According to DFT-PBE, β-magnesium arsenide (biaxial ε_∥ = +1%, (10-10) plane) has a hole mass (harmonic mean over directions) of 0.172 m_e.